Calculated properties

According to r²SCAN, Zr2TiPdSi4 (space group Pm, monoclinic) has an atomic volume of 16.8 Å³/atom. According to r²SCAN, HfTiGe2Si2 (space group F222) (-1.2% biaxial strain in the (001) plane) has an atomic volume of 15.6 Å³/atom. At the PBE+D3(BJ) level, Mo2S3Se (space group P21/m, monoclinic) (+0.5% [010] uniaxial strain) shows an atomic volume of 18.0 Å³/atom. According to PBE, Sr2HfTaO6 (space group P4/mmm) has an atomic volume of 13.8 Å³/atom. According to SevenNet-0 (machine-learned potential), Sr3YSi8 (space group R32, rhombohedral) has an atomic volume of 22.6 Å³/atom. At the PBEsol level, In3As2P (space group P3m1, trigonal) shows an atomic volume of 27.3 Å³/atom. According to PBE+D3(BJ), In4Se3S (space group P3m1, trigonal) has an atomic volume of 28.2 Å³/atom. According to LDA, Ge3As4 (space group P-43m) has an atomic volume of 23.0 Å³/atom.